Simulation summary

crystal	space group	theory	σ$_{abs}$/V for a small spherical nanoparticle in water at λ = 400–700 nm [μm²/μm³]	σ$_{abs}$/V for a small spherical nanoparticle in water at λ = 700–1350 nm [μm²/μm³]
LaPt$_4$In$_4$	P6$_3$/mmc	r2SCAN meta-GGA	21	5.4